Formula, Space group, System, Theory, Remark, Surface energy [J/m2]
Nb2MoCN2, P-6m2, "(11-20) surface, 5.9 Å film", r²SCAN, doubtful: it includes the strain energy of another functional's geometry, 2.81
rhombohedral TlGaPAs, R3m, "(11-20) slab, d_slab = 8.3 Å", GGA-PBEsol, -, 0.52